Ti at the symmetric Σ3 (111)[1-10] tilt GB in body-centered cubic W, taking the place of tungsten atoms, 1.44 solute atoms per square nanometre
functional: r²SCAN
remark: the solute's site lies off the boundary plane
closest Ti-W approach: 2.90 Å
Ti solute Bader net charge: 1.37 e
segregation-induced normal expansion of the grain boundary, relative to the undecorated boundary: 0.02 Å